DFT results

a free-standing (10-10) film of 6 cation layers cut from wurtzite (P63mc) GaN, 2×1 cell, with 3 HF taken up on each face per 33 Å² cell by r2SCAN+rVV10 (remark: not checked against measurements) → σ_surf along the 6.37 Å cell vector (tension-positive convention) -0.65 N/m, surface stress component perpendicular to the 6.37 Å axis (positive in tension) -0.77 N/m, unsigned shear surface stress along the cell's 6.37 Å side 0.09 N/m